{"formula": "Pd2AuZn3", "sg": "P4/mmm", "case": "+1.5% biaxial strain in the (001) plane, other dimensions held", "xc": "hybrid DFT (HSE06)", "remark": "without LO-TO splitting", "highest phonon wavenumber at q = 0 (without LO–TO splitting) [cm⁻¹]": 183}
{"formula": "Mg2H2O3", "sg": "P-3m1", "case": "-1% uniaxial strain along [11-20]", "xc": "rVV10", "lowest zone-center optical phonon frequency (negative if imaginary) [cm⁻¹]": 138.9}